Calculated properties

Hf2TiO6 (space group P21/c) (ion: Cu, by: interstitial, directions: 3) was studied in a search for hops corrected in HSE06 (with a learned potential, which alone relaxed some or all structures) (remark: here with no correction for the supercell's size), where its energy barrier for interstitial copper migration in three dimensions with the HSE06 hybrid functional equals 2.23 eV.